Relaxed structures from a DFT study of interstitial W at the ⟨100⟩ edge dislocation in W (Im-3m)

They can include metastable forms and reference structures, such as a clean host or a free molecule. Learned potentials proposed many of the starting structures, and made any amorphous part.

The defect in the perfect supercell (W253), relaxed in PBEsol with the first 46 atoms held:
253
Lattice="22.0824 0 0 11.0412 20.0759 0 0 0 8.9226" pbc="T T T"
W 11.041 2.231 0
W 11.041 6.692 0
W 9.464 8.923 0
W 12.619 8.923 0
W 15.773 8.923 0
W 20.505 11.153 0
W 23.66 11.153 0
W 26.814 11.153 0
W 22.082 13.384 0
W 22.082 17.845 0
W 11.041 0 2.231
W 11.041 4.461 2.231
W 9.464 6.692 2.231
W 12.619 6.692 2.231
W 7.887 8.923 2.231
W 11.041 8.923 2.231
W 14.196 8.923 2.231
W 18.928 11.153 2.231
W 22.082 11.153 2.231
W 25.237 11.153 2.231
W 20.505 13.384 2.231
W 23.66 13.384 2.231
W 22.082 15.615 2.231
W 11.041 2.231 4.461
W 11.041 6.692 4.461
W 9.464 8.923 4.461
W 12.619 8.923 4.461
W 15.773 8.923 4.461
W 20.505 11.153 4.461
W 23.66 11.153 4.461
W 26.814 11.153 4.461
W 22.082 13.384 4.461
W 22.082 17.845 4.461
W 11.041 0 6.692
W 11.041 4.461 6.692
W 9.464 6.692 6.692
W 12.619 6.692 6.692
W 7.887 8.923 6.692
W 11.041 8.923 6.692
W 14.196 8.923 6.692
W 18.928 11.153 6.692
W 22.082 11.153 6.692
W 25.237 11.153 6.692
W 20.505 13.384 6.692
W 23.66 13.384 6.692
W 22.082 15.615 6.692
W 12.608 0 0.014
W 14.18 2.239 0.023
W 1.594 2.293 0.016
W 17.32 2.253 0.038
W 12.614 4.467 0.005
W 15.761 4.476 0.015
W 18.919 4.491 0.007
W 14.193 6.698 0.004
W 17.345 6.704 0.008
W 20.503 6.705 0.003
W 18.927 8.927 0.001
W 7.887 11.148 0.003
W 11.042 11.147 0
W 9.463 13.371 0.003
W 25.233 13.378 0.004
W 28.386 13.372 0.008
W 11.042 15.584 0.002
W 23.654 15.609 0.006
W 26.8 15.599 0.015
W 29.958 15.584 0.009
W 12.633 17.78 0.023
W 25.22 17.837 0.023
W 28.36 17.823 0.039
W 15.732 -0.001 0.059
W 18.858 0.001 0.081
W 21.426 0.005 0.956
W 4.826 0.002 2.106
W 1.67 0 2.16
W 7.913 0 2.2
W 6.341 2.25 2.194
W 9.472 2.236 2.221
W 12.61 2.235 2.24
W 3.195 2.265 2.186
W 4.748 4.482 2.211
W 7.898 4.473 2.219
W 14.188 4.471 2.241
W 17.339 4.484 2.242
W 20.496 4.485 2.241
W 23.665 4.488 2.226
W 6.314 6.703 2.223
W 15.768 6.7 2.238
W 18.924 6.705 2.236
W 22.08 6.704 2.23
W 25.242 6.707 2.223
W 17.35 8.926 2.232
W 20.505 8.929 2.231
W 23.659 8.929 2.228
W 26.815 8.928 2.228
W 6.309 11.15 2.232
W 9.464 11.148 2.233
W 12.62 11.148 2.23
W 15.775 11.148 2.228
W 7.882 13.37 2.237
W 11.039 13.372 2.231
W 14.2 13.37 2.224
W 17.354 13.374 2.224
W 26.808 13.375 2.238
W 9.457 15.591 2.244
W 12.624 15.589 2.229
W 15.787 15.595 2.211
W 18.937 15.603 2.22
W 25.228 15.605 2.241
W 28.377 15.59 2.242
W 14.235 17.813 2.188
W 17.38 17.827 2.195
W 20.512 17.84 2.221
W 23.65 17.841 2.24
W 14.173 -0.001 2.26
W 17.28 0 2.3
W 15.746 2.245 2.262
W 18.873 2.289 2.258
W 22.072 2.273 2.261
W 11.027 17.806 2.267
W 26.785 17.83 2.263
W 29.907 17.782 2.262
W 31.119 20.067 2.827
W 3.368 0.003 4.174
W 6.36 0.001 4.412
W 9.475 0 4.448
W 7.906 2.24 4.439
W 1.612 2.264 4.415
W 4.787 2.271 4.414
W 3.169 4.485 4.441
W 6.326 4.481 4.447
W 14.21 15.593 4.443
W 17.364 15.595 4.448
W 12.65 17.817 4.419
W 15.826 17.807 4.417
W 18.945 17.836 4.44
W 0.003 0 4.462
W 12.607 0 4.475
W 15.721 -0.001 4.511
W 14.178 2.24 4.483
W 17.298 2.27 4.506
W 20.475 2.259 4.503
W 9.469 4.467 4.456
W 12.614 4.467 4.466
W 15.759 4.48 4.474
W 18.915 4.482 4.479
W 22.081 4.482 4.461
W 4.737 6.705 4.453
W 7.892 6.699 4.457
W 14.192 6.698 4.466
W 17.347 6.702 4.468
W 20.503 6.703 4.463
W 23.663 6.704 4.457
W 6.311 8.927 4.459
W 18.928 8.927 4.464
W 22.082 8.929 4.46
W 25.238 8.928 4.458
W 7.887 11.149 4.464
W 11.043 11.147 4.462
W 14.197 11.147 4.458
W 17.352 11.149 4.459
W 9.462 13.373 4.464
W 12.622 13.373 4.458
W 15.778 13.372 4.454
W 18.932 13.377 4.456
W 25.232 13.377 4.466
W 28.387 13.373 4.469
W 11.043 15.594 4.461
W 20.51 15.609 4.456
W 23.654 15.609 4.466
W 26.798 15.595 4.475
W 29.956 15.592 4.481
W 25.217 17.836 4.483
W 28.336 17.804 4.508
W 31.514 17.812 4.507
W 29.75 20.073 4.756
W 2 0.009 6.109
W 4.803 0 6.623
W 7.909 0.001 6.663
W 14.169 0 6.723
W 6.339 2.246 6.66
W 9.473 2.235 6.683
W 12.611 2.236 6.702
W 15.743 2.249 6.728
W 3.218 2.294 6.659
W 18.889 2.263 6.734
W 22.099 2.27 6.655
W 4.747 4.487 6.68
W 7.896 4.471 6.681
W 14.186 4.472 6.702
W 17.337 4.481 6.711
W 20.501 4.487 6.693
W 23.668 4.485 6.678
W 6.316 6.702 6.684
W 15.77 6.701 6.698
W 18.925 6.705 6.697
W 22.085 6.704 6.691
W 25.242 6.707 6.685
W 17.35 8.927 6.694
W 20.504 8.928 6.692
W 23.66 8.929 6.689
W 26.816 8.928 6.689
W 6.309 11.149 6.694
W 9.465 11.148 6.694
W 12.62 11.147 6.691
W 15.775 11.148 6.689
W 7.883 13.371 6.699
W 11.045 13.373 6.692
W 14.201 13.37 6.685
W 17.356 13.374 6.684
W 26.81 13.375 6.699
W 9.46 15.589 6.695
W 12.629 15.591 6.681
W 15.786 15.591 6.68
W 18.936 15.605 6.682
W 25.226 15.603 6.703
W 28.376 15.594 6.711
W 11.053 17.803 6.661
W 14.253 17.786 6.663
W 17.378 17.831 6.661
W 20.513 17.841 6.682
W 23.651 17.84 6.702
W 26.782 17.826 6.729
W 29.929 17.811 6.736
W 17.254 -0.002 6.82
W 20.413 0 6.761
W 11.689 20.071 7.977
W 3.224 -0.001 8.841
W 6.349 0.001 8.865
W 9.473 0 8.909
W 7.903 2.239 8.9
W 4.763 2.253 8.883
W 20.493 2.295 8.898
W 3.167 4.492 8.913
W 6.324 4.477 8.907
W 9.469 4.467 8.917
W 22.083 4.492 8.92
W 4.739 6.705 8.913
W 7.891 6.699 8.918
W 23.662 6.706 8.919
W 6.311 8.926 8.92
W 22.082 8.929 8.922
W 25.238 8.929 8.919
W 14.198 11.147 8.921
W 17.352 11.149 8.921
W 12.621 13.37 8.919
W 15.78 13.371 8.914
W 18.931 13.377 8.919
W 14.206 15.584 8.914
W 17.363 15.599 8.907
W 20.509 15.609 8.918
W 15.803 17.823 8.885
W 18.943 17.837 8.9
W 31.532 17.784 8.905

The defect in the perfect supercell (W253), relaxed in PBEsol with the first 44 atoms held:
253
Lattice="22.0824 0 0 11.0412 20.0759 0 0 0 8.9226" pbc="T T T"
W 11.041 2.231 0
W 11.041 6.692 0
W 9.464 8.923 0
W 12.619 8.923 0
W 15.773 8.923 0
W 20.505 11.153 0
W 23.66 11.153 0
W 26.814 11.153 0
W 22.082 13.384 0
W 22.082 17.845 0
W 11.041 4.461 2.231
W 9.464 6.692 2.231
W 12.619 6.692 2.231
W 7.887 8.923 2.231
W 11.041 8.923 2.231
W 14.196 8.923 2.231
W 18.928 11.153 2.231
W 22.082 11.153 2.231
W 25.237 11.153 2.231
W 20.505 13.384 2.231
W 23.66 13.384 2.231
W 22.082 15.615 2.231
W 11.041 2.231 4.461
W 11.041 6.692 4.461
W 9.464 8.923 4.461
W 12.619 8.923 4.461
W 15.773 8.923 4.461
W 20.505 11.153 4.461
W 23.66 11.153 4.461
W 26.814 11.153 4.461
W 22.082 13.384 4.461
W 22.082 17.845 4.461
W 11.041 4.461 6.692
W 9.464 6.692 6.692
W 12.619 6.692 6.692
W 7.887 8.923 6.692
W 11.041 8.923 6.692
W 14.196 8.923 6.692
W 18.928 11.153 6.692
W 22.082 11.153 6.692
W 25.237 11.153 6.692
W 20.505 13.384 6.692
W 23.66 13.384 6.692
W 22.082 15.615 6.692
W 12.608 0 0.014
W 14.18 2.239 0.023
W 1.595 2.295 0.018
W 17.321 2.253 0.038
W 12.614 4.467 0.005
W 15.761 4.476 0.015
W 18.919 4.491 0.007
W 14.193 6.698 0.004
W 17.345 6.704 0.007
W 20.503 6.705 0.003
W 18.927 8.927 0.001
W 7.886 11.148 0.002
W 11.042 11.147 0
W 9.463 13.371 0.003
W 25.233 13.378 0.004
W 28.386 13.372 0.009
W 11.042 15.584 0.002
W 23.654 15.609 0.006
W 26.8 15.599 0.016
W 29.958 15.584 0.009
W 12.633 17.782 0.023
W 25.22 17.837 0.023
W 28.361 17.823 0.039
W 15.732 -0.001 0.059
W 18.86 0.001 0.082
W 21.429 0 0.959
W 4.826 0.002 2.106
W 1.673 0 2.16
W 7.913 0 2.2
W 11.041 0 2.23
W 6.341 2.25 2.194
W 9.472 2.236 2.221
W 12.61 2.235 2.24
W 3.196 2.265 2.187
W 4.748 4.482 2.211
W 7.898 4.473 2.219
W 14.188 4.471 2.241
W 17.338 4.485 2.242
W 20.496 4.485 2.241
W 23.664 4.488 2.227
W 6.314 6.703 2.223
W 15.768 6.701 2.238
W 18.923 6.705 2.236
W 22.08 6.704 2.23
W 25.242 6.706 2.223
W 17.35 8.926 2.232
W 20.505 8.929 2.231
W 23.659 8.929 2.228
W 26.815 8.928 2.228
W 6.309 11.149 2.232
W 9.464 11.148 2.233
W 12.62 11.148 2.23
W 15.775 11.148 2.228
W 7.882 13.37 2.237
W 11.039 13.372 2.23
W 14.2 13.37 2.224
W 17.354 13.374 2.224
W 26.808 13.375 2.238
W 9.456 15.591 2.244
W 12.624 15.589 2.229
W 15.787 15.595 2.212
W 18.937 15.603 2.22
W 25.228 15.605 2.241
W 28.377 15.59 2.242
W 14.235 17.813 2.188
W 17.38 17.827 2.195
W 20.512 17.84 2.221
W 23.65 17.841 2.24
W 14.172 -0.001 2.26
W 17.279 0 2.3
W 15.745 2.246 2.262
W 18.87 2.291 2.258
W 22.072 2.273 2.261
W 11.027 17.804 2.268
W 26.784 17.83 2.263
W 29.907 17.783 2.262
W 31.116 20.071 2.824
W 3.369 0.003 4.176
W 6.36 0 4.412
W 9.475 0 4.448
W 7.906 2.24 4.44
W 1.611 2.264 4.415
W 4.787 2.271 4.415
W 3.169 4.484 4.441
W 6.326 4.482 4.447
W 14.209 15.593 4.444
W 17.365 15.595 4.448
W 12.65 17.816 4.419
W 15.826 17.806 4.417
W 18.945 17.836 4.441
W 0.001 0 4.458
W 12.607 0 4.475
W 15.721 0 4.511
W 14.178 2.24 4.483
W 17.297 2.27 4.506
W 20.474 2.259 4.502
W 9.469 4.467 4.456
W 12.614 4.467 4.466
W 15.759 4.48 4.475
W 18.915 4.483 4.479
W 22.081 4.481 4.461
W 4.737 6.705 4.453
W 7.892 6.699 4.457
W 14.191 6.698 4.466
W 17.347 6.702 4.468
W 20.503 6.703 4.463
W 23.663 6.704 4.457
W 6.311 8.927 4.459
W 18.927 8.928 4.464
W 22.082 8.929 4.46
W 25.238 8.928 4.457
W 7.887 11.149 4.464
W 11.043 11.147 4.462
W 14.197 11.147 4.458
W 17.352 11.149 4.459
W 9.462 13.373 4.464
W 12.622 13.373 4.458
W 15.777 13.372 4.454
W 18.932 13.377 4.457
W 25.232 13.377 4.466
W 28.387 13.373 4.469
W 11.043 15.595 4.462
W 20.51 15.609 4.457
W 23.654 15.609 4.467
W 26.798 15.595 4.475
W 29.956 15.592 4.481
W 25.217 17.836 4.484
W 28.336 17.805 4.508
W 31.513 17.814 4.507
W 29.75 20.073 4.755
W 1.996 0.006 6.108
W 4.803 0 6.623
W 7.909 0.001 6.663
W 11.04 0 6.693
W 14.169 0 6.723
W 6.339 2.246 6.66
W 9.473 2.235 6.683
W 12.611 2.236 6.702
W 15.743 2.249 6.728
W 3.216 2.292 6.66
W 18.89 2.263 6.734
W 22.098 2.27 6.656
W 4.747 4.486 6.68
W 7.896 4.471 6.681
W 14.186 4.473 6.702
W 17.337 4.481 6.711
W 20.5 4.486 6.693
W 23.668 4.485 6.678
W 6.316 6.702 6.684
W 15.77 6.701 6.698
W 18.925 6.705 6.697
W 22.085 6.704 6.691
W 25.242 6.707 6.684
W 17.35 8.927 6.694
W 20.504 8.928 6.692
W 23.66 8.929 6.689
W 26.816 8.928 6.689
W 6.309 11.149 6.694
W 9.465 11.148 6.694
W 12.62 11.147 6.691
W 15.775 11.148 6.689
W 7.883 13.37 6.699
W 11.045 13.373 6.692
W 14.201 13.37 6.685
W 17.356 13.374 6.684
W 26.81 13.374 6.699
W 9.46 15.589 6.695
W 12.628 15.591 6.681
W 15.786 15.591 6.68
W 18.936 15.605 6.682
W 25.226 15.603 6.703
W 28.376 15.594 6.711
W 11.053 17.805 6.661
W 14.253 17.786 6.663
W 17.378 17.83 6.661
W 20.513 17.841 6.683
W 23.651 17.84 6.702
W 26.782 17.826 6.729
W 29.929 17.811 6.736
W 17.254 -0.002 6.82
W 20.413 0 6.761
W 0.648 0 7.978
W 3.223 -0.001 8.841
W 6.349 0.001 8.865
W 9.474 0 8.909
W 7.903 2.239 8.9
W 4.764 2.253 8.883
W 20.493 2.293 8.9
W 3.166 4.492 8.913
W 6.324 4.477 8.907
W 9.469 4.467 8.917
W 22.082 4.492 8.92
W 4.739 6.705 8.913
W 7.891 6.699 8.918
W 23.662 6.705 8.919
W 6.311 8.926 8.92
W 22.082 8.929 8.922
W 25.238 8.929 8.919
W 14.198 11.148 8.92
W 17.352 11.15 8.921
W 12.621 13.37 8.919
W 15.78 13.371 8.914
W 18.931 13.377 8.919
W 14.206 15.584 8.915
W 17.363 15.599 8.908
W 20.509 15.609 8.918
W 15.803 17.823 8.885
W 18.943 17.837 8.9
W 31.531 17.782 8.905
